First-principles data

We ran r²SCAN+rVV10 on the reaction Mo(CO)6 → Mo(CO)5* + CO* at a full inhibitor layer of butanal (bound by butanal → C4H7O* + ½ H2; 5.6 per nm²), less one molecule per cell, on clean (100)-oriented TiN surface (1.78 nm² supercell) (remark: other bonds change too; the inhibitors move aside, over an unknown barrier) and found that its QTAIM charge of the reacting Ti atom at the transition state is 1.89 e, its QTAIM charge of the reacting Mo atom at the transition state is 1.38 e and its QTAIM charge of the reacting C atom at the transition state is 1.19 e.